SiVN2F2 (Pm)
functional: DFT (PBEsol)
average distance from the Si site to its 6 nearest neighbors: 2.107 Å

orthorhombic lead metastannate (No. 38), +0.75% biaxial strain parallel to (010)
functional: DFT (LDA)
softest optical mode frequency at q = 0 (negative if unstable): -70.66 1/cm

V5CN4 (I4/m)
functional: AM05
remark: doubtful: it includes the strain energy of another functional's geometry
formation energy per atom: -1.15 eV/atom

monoclinic YGaAl2N4 (No. 10)
functional: DFT (PBE)
calculated E_g^dir: 1.370 eV

In2TiMoO6 (P4/mmm)
functional: MACE-MPA-0 (machine-learned potential)
volume: 13.0 Å3/atom

TiSiO4 (P2)
functional: DFT (PBEsol)
softest optical mode frequency at q = 0 (negative if unstable): -93.96 1/cm

D022 NbAl3 (I4/mmm), at 3 GPa
functional: DFT (PBEsol)
electronic density of states near the Fermi level (within about 0.2 eV): 0.133 states/eV per atom

tetragonal Ca2LaCP (No. 99), at 4 GPa
functional: TPSS
electronic density of states near the Fermi level (within about 0.2 eV): 0.283 states/eV per atom

rhombohedral Y3AlO6 (No. 146)
functional: HSE06@PBE
calculated bandgap energy: 6.42 eV

PbSn (R-3m), -1.5% biaxial strain in the (10-10) plane
functional: DFT (PBE)
electronic density of states near the Fermi level (within about 0.2 eV): 0.537 states/eV per atom
⟨v_F⟩: 12.78 10⁵ m/s
average in-plane stress (σ_xx + σ_yy)/2 (tensile > 0): 0.041 GPa

rhombohedral CoNi3Si4 (No. 146)
functional: DFT (PBEsol)
electronic density of states near the Fermi level (within about 0.2 eV): 0.275 states/eV per atom

monoclinic Sn7Se6Te (No. 12)
functional: DFT (PBEsol)
calculated density: 6.298 g/cm3
average nearest-neighbor distance: 2.975 Å
lattice parameter along the a axis: 18.50 Å
lattice parameter b: 4.245 Å
cell parameter along the c axis: 10.37 Å
conventional-cell β: 112.0 deg

hexagonal MnFe3 (No. 187)
functional: DFT (PBE)
electronic density of states near the Fermi level (within about 0.2 eV): 1.270 states/eV per atom
⟨v_F⟩: 3.072 10⁵ m/s
total-energy difference E − E_P2/m: -6.55 meV/atom

scandium trichloride, 2D sheet, fixed FeCl3 cell
functional: DFT (PBE)
CBM depth below vacuum: 4.35 eV

G-phase Zr6Co7Al16, uniaxially strained by +1% along [001]
functional: PET-MAD-S 1.6 (machine-learned potential)
E_strained − E_unstrained: 0.680 meV/atom
axial stress under uniaxial loading (tensile positive): 0.941 GPa

InAu3O2 (R-3m)
functional: MS2
electronic density of states near the Fermi level (within about 0.2 eV): 0.021 states/eV per atom

hexagonal ordered Ge0.5Sn0.5O2 (No. 186), fixed GeTiO4 cell
functional: DFT (PBEsol)
m_e*: 0.36 m_0

monoclinic yttrium orthotantalate (No. 4), +1.6% biaxial strain parallel to (001)
functional: DFT (PBE)
remark: doubtful: it includes the strain energy of another functional's geometry
E_strained − E_unstrained: -1.952 meV/atom

rhombohedral TiNbSi2 (No. 166)
functional: PET-MAD-S 1.6 (machine-learned potential)
formation energy per atom: -0.39 eV/atom

β-titanium(III) bromide
functional: DFT (LDA)
remark: doubtful
electronic density of states near the Fermi level (within about 0.2 eV): 0.579 states/eV per atom
spin polarization ratio near the Fermi energy: 35.78 %

monoclinic CoPt2Ni (No. 8)
functional: DFT (r2SCAN)
calculated bandgap energy: 0.00 eV

CaZnO2 (I41/amd)
functional: DFT (PBEsol)
softest optical mode frequency at q = 0 (negative if unstable): -119.9 1/cm

monoclinic ordered Hf0.25Ti0.75O2 (No. 8), +1.2% biaxial strain parallel to (001)
functional: MACE-MPA-0 (machine-learned potential)
remark: doubtful
E_strained − E_unstrained: 2.646 meV/atom
average in-plane stress (σ_xx + σ_yy)/2 (tensile > 0): 2.670 GPa

trigonal HfTiTaN3 (No. 164)
functional: PET-OMAD-S (machine-learned potential)
softest optical mode frequency at q = 0 (negative if unstable): 70.22 1/cm